Task: estimate the GFN1-xTB (tight binding) result for B6As5Sb (space group Cm, monoclinic) (+2% biaxial strain in the (001) plane).
Answer: electron effective mass m* 0.37 m0

Q: What does GGA-PBEsol give for CaInAlSe4 (space group I-4, tetragonal) (-1% biaxial strain in the (100) plane)?
A: The electron effective mass m* is 0.25 m0.